With RPBE//r2SCAN+rVV10, we obtain for the etch step (*Si)(*SiH)2SiF + HCl(g) → (*SiH)2SiClF + *SiH (HCl breaking the Si-Si back bond) on Si(110) surface with each topmost Si atom bonded to one H atom (1.25 nm² supercell) (remark: r2SCAN+rVV10 missed its lab check on barriers) a barrier height ΔE‡ above the adsorbed pre-reaction complex of 2.36 eV, a transition-state energy minus the sum of the isolated reactant energies of 2.35 eV and an activation energy of the reverse reaction of 2.53 eV.